Calculated properties

Formula & Space group & Case & Theory & Remark & Result \\
\hline
Y$_{3}$ScO$_{6}$ & No. 148 & substitutional Zr impurity at the Sc site (ZrSc), 3b position, fractional coordinates 0, 0, 0.5 & r²SCAN with HSE06 band edges & - & emission bandwidth at 300 K for hole capture by a center of charge 0 0.74 eV \\
Tm$_{4}$O$_{4}$(BO$_{3}$)Cl & No. 14 & substitutional N impurity at the O site (NO), crystallographic site 4e, x/a = 0.27, y/b = 0.11, z/c = 0.96 & r²SCAN with HSE06 band edges & - & emission FWHM at 300 K for electron capture in charge state 0 0.73 eV \\
zincblende carborundum & - & Ni interstitial defect ($\mathrm{Ni_{i}}$) & r²SCAN with HSE06 band edges & further charges may be stable & emission FWHM at 300 K for electron capture in charge state +1 0.34 eV \\
BeZnSi$_{2}$As$_{4}$ & No. 82 & As monovacancy (VAs) & r²SCAN with HSE06 band edges & - & emission FWHM at 300 K for electron capture in charge state 0 0.30 eV \\
BaHgSe$_{2}$ & No. 26 & Ba on the Hg site (BaHg), 2b position, fractional coordinates 0.5, 0.14, 0.51 & r²SCAN+rVV10 with HSE06 band edges & - & emission FWHM at 300 K for electron capture in charge state +1 0.41 eV \\
La$_{6}$MoO$_{12}$ & No. 148 & substitutional Zr impurity at the La site (ZrLa) & r²SCAN with HSE06 band edges & further charges may be stable & emission bandwidth at 300 K for hole capture by a center of charge 0 0.62 eV \\
Cd4Te3Se & Pmm2 & Se on Cd's site, site 1a at 0 0 0 & r²SCAN+rVV10 with HSE06 band edges & further charges may be stable & emission FWHM at 300 K for electron capture in charge state +1 0.39 eV \\
Li$_{4}$Ca(BO$_{3}$)$_{2}$ & No. 58 & Ca on the Li site (CaLi), on the 4g position, fractional coordinates 0.17, 0.45, 0 & r²SCAN with HSE06 band edges & - & emission bandwidth at 300 K for hole capture by a center of charge 0 0.98 eV \\
barium hexafluorostannate & No. 148 & Sn interstitial ($\mathrm{Sn_{i}}$) & r²SCAN with HSE06 band edges & further charges may be stable & emission bandwidth at 300 K for hole capture by a center of charge 0 0.70 eV \\
Zn2SnO4 & P4122 & Zn vacancy, site 4a at 0 0.22 0 & HSE06 & - & emission FWHM at 300 K for electron capture in charge state -1 0.65 eV \\
Mg2Cd3Se5 & I-4m2 & Cd vacancy, site 4e at 0 0 0.2 & r²SCAN+rVV10 with HSE06 band edges & - & emission FWHM at 300 K for electron capture in charge state -1 0.38 eV \\
α-aluminium trifluoride & No. 167 & substitutional Ti impurity at the Al site (TiAl) & r²SCAN with HSE06 band edges & - & emission bandwidth at 300 K for hole capture by a center of charge 0 0.89 eV \\
Ca$_{3}$VN$_{3}$ & No. 63 & substitutional C impurity at the N site ($\mathrm{C_{N}}$), on the 8g position, fractional coordinates 0.19, 0.62, 0.25 & r²SCAN with HSE06 band edges & - & emission FWHM at 300 K for electron capture in charge state 0 0.36 eV \\
SrCa$_{2}$O$_{3}$ & No. 164 & Sr monovacancy (VSr) & r²SCAN with HSE06 band edges & - & emission FWHM at 300 K for electron capture in charge state -1 0.58 eV \\
BaTiO3 & Amm2 & C on O's site, site 4e at 0.5 0.24 0.27 & r²SCAN with HSE06 band edges & By its imaginary polar vibration the perfect crystal would distort at 0 K, and these numbers are for the undistorted form & emission bandwidth at 300 K for hole capture by a center of charge -2 0.58 eV \\
Mg$_{2}$Ga$_{2}$SeS$_{4}$ & No. 164 & substitutional Fe impurity at the Mg site (FeMg) & r²SCAN+rVV10 with HSE06 band edges & - & emission FWHM at 300 K for electron capture in charge state +1 0.32 eV \\
MgP2O6 & C2/c & Cu on Mg's site, site 4c at 0.25 0.25 0 & r²SCAN with HSE06 band edges & - & emission bandwidth at 300 K for hole capture by a center of charge -1 0.73 eV \\
CaGe$_{2}$O$_{5}$ & No. 2 & O monovacancy (VO), on the 2i (0.07, 0.93, 0.25) site & r²SCAN with HSE06 band edges & further charges may be stable & emission bandwidth at 300 K for hole capture by a center of charge 0 0.74 eV \\
Zn$_{2}$TaN$_{3}$ & No. 36 & N monovacancy (VN), 8b position, fractional coordinates 0.16, 0.17, 0.38 & r²SCAN with HSE06 band edges & - & emission bandwidth at 300 K for hole capture by a center of charge 0 0.41 eV \\
HfO2 & Pca21 & interstitial Hf & HSE06 & - & emission bandwidth at 300 K for hole capture by a center of charge +3 0.71 eV \\
Cu2CdSiSe4 & Pmn21 & In on Cd's site & r²SCAN with HSE06 band edges & - & emission bandwidth at 300 K for hole capture by a center of charge 0 0.33 eV \\
KLi$_{4}$NbO$_{5}$ & No. 2 & K monovacancy (VK) & r²SCAN with HSE06 band edges & further charges may be stable & emission FWHM at 300 K for electron capture in charge state 0 0.78 eV \\
brannerite-type zinc metavanadate & - & Zn interstitial ($\mathrm{Zn_{i}}$) & r²SCAN with HSE06 band edges & further charges may be stable & emission bandwidth at 300 K for hole capture by a center of charge +1 0.49 eV \\
ZnMoTeO$_{6}$ & No. 18 & substitutional N impurity at the O site (NO), Wyckoff site 4c, atomic coordinates 0.24, 0.18, 0.21 & r²SCAN+rVV10 with HSE06 band edges & further charges may be stable & emission FWHM at 300 K for electron capture in charge state 0 0.58 eV \\